Formula & Space group & Functional & Remark & SiC–SnC mixing energy (F-43m endmembers as reference) [meV/atom] \\
\hline
SnSi2C3 & Imm2 & PBE0-1/3 & doubtful: it includes the strain energy of another functional's geometry & 58.01 \\